Formula	Case	Theory	Remark	Mean electronic dielectric constant
P21/c HfO₂ co-doped with 12.5% Nb on the cation sublattice and 6.25% N on the anion sublattice	fully relaxed, single Hf₂₈Nb₄O₆₀N₄ SQS	HSE	not checked against measurements	4.66
t-phase (P42/nmc) HfO₂ with an uncompensated O-vacancy concentration of 4.69% of O sites	fully relaxed Hf₃₂O₆₁ supercell	HSE	not checked against measurements; the cell is held, and may deform if free	4.91
polar Pca2₁ HfO₂ with cation-site fractions of 6.25% Lu and 6.25% Ta	fully relaxed, single Hf₂₈Lu₂Ta₂O₆₄ SQS	DFT-LDA	not checked against measurements	5.20
P21/c-phase HfO₂ with 12.5% of cation sites Al, 6.25% of cation sites Ti and 3.12% of O sites vacant to compensate charge	fully relaxed, single Hf₂₆Al₄Ti₂O₆₂ SQS	HSE	not checked against measurements	4.18
tetragonal (P42/nmc) HfO₂ co-doped with Al on 6.25% and Ce on 3.12% of the cation sites, with compensating vacancies on 1.56% of the O sites	fully relaxed, single Hf₂₉Al₂CeO₆₃ SQS	HSE	not checked against measurements; the tetragonal cell is distorted, and is tetragonal only on average	4.36
t-Hf₀.₅Zr₀.₅O₂:Ba (P42/nmc) with 6.25% Ba on the cation sublattice and 3.12% charge-compensating V_O on the O sublattice	fully relaxed, single Hf₁₅Zr₁₅Ba₂O₆₂ SQS	r²SCAN	not checked against measurements; the tetragonal cell is distorted, and is tetragonal only on average	4.80
ZrO₂, tetragonal, S.G. P42/nmc, 18.8% of cation sites occupied by Ce	fully relaxed, single Zr₂₆Ce₆O₆₄ SQS	DFT-LDA	not checked against measurements	6.07
t-Hf₀.₅Zr₀.₅O₂:Be (P42/nmc) with 6.25% Be on the cation sublattice and 3.12% charge-compensating V_O on the O sublattice	fully relaxed, single Hf₁₅Zr₁₅Be₂O₆₂ SQS	HSE	not checked against measurements; the tetragonal cell is distorted, and is tetragonal only on average	4.38